Calculated properties

TaCuS2 (R3m) by r2SCAN → enthalpy of formation -0.90 eV per atom